DFT results

Ba2N in R-3m, no. 166, (11-20) slab, slab thickness = 9.9 Å
functional: PBEsol
⟨d_NN⟩: 2.531 Å
film thickness measured between the outermost atomic centers: 8.243 Å
minimum interatomic distance: 2.465 Å

rutile GeO2, (110) slab, slab thickness = 6.3 Å
functional: PBE
⟨d_NN⟩: 1.840 Å
film thickness measured between the outermost atomic centers: 5.913 Å
minimum interatomic distance: 1.804 Å

CsReN2F2 in C2/c, (001) surface, 12.2 Å film
functional: PBEsol
⟨d_NN⟩: 1.989 Å
film thickness measured between the outermost atomic centers: 11.53 Å
minimum interatomic distance: 1.713 Å

Ge4Si3C in P3m1, (11-20) surface, 7.6 Å film
functional: PBE
⟨d_NN⟩: 2.225 Å
film thickness measured between the outermost atomic centers: 6.638 Å
minimum interatomic distance: 1.888 Å

CdSnSb2 in R3m, no. 160, (11-20) slab, slab thickness = 4.7 Å
functional: PBE
⟨d_NN⟩: 2.787 Å
film thickness measured between the outermost atomic centers: 3.372 Å
minimum interatomic distance: 2.775 Å

PbV2O6 in C2/m, sheet, 2 layers
functional: rev-vdW-DF2
⟨d_NN⟩: 1.797 Å
thickness excluding van der Waals radii: 17.96 Å
avg. interlayer spacing: 8.943 Å

Nb3Ga2 in P4/mbm, no. 127, (100) slab, slab thickness = 10.4 Å
functional: PBE
⟨d_NN⟩: 2.629 Å
film thickness measured between the outermost atomic centers: 9.259 Å
minimum interatomic distance: 2.542 Å

C40 TaSi2 in P6_422, no. 181, (0001) slab, slab thickness = 8.7 Å
functional: PBEsol
⟨d_NN⟩: 2.577 Å
film thickness measured between the outermost atomic centers: 6.716 Å
minimum interatomic distance: 2.527 Å

bcc Fe, (110) slab, slab thickness = 8.0 Å
functional: PBE
⟨d_NN⟩: 2.447 Å
film thickness measured between the outermost atomic centers: 6.027 Å
minimum interatomic distance: 2.447 Å

wolframite InTaO4, (010) slab, slab thickness = 11.6 Å
functional: r2SCAN
⟨d_NN⟩: 1.948 Å
film thickness measured between the outermost atomic centers: 10.21 Å
minimum interatomic distance: 1.876 Å

PdTa2S4Se2 in C2/m, no. 12, ultrathin sheet, 1-layer
functional: PBE+D3(BJ)
⟨d_NN⟩: 2.442 Å
thickness excluding van der Waals radii: 3.674 Å
lattice constant a: 3.276 Å
lattice constant b: 18.48 Å

NbWS4 in Cm, no. 8, ultrathin sheet, 2-layer
functional: PBE+D3(BJ)
⟨d_NN⟩: 2.419 Å
thickness excluding van der Waals radii: 9.086 Å
avg. interlayer spacing: 5.919 Å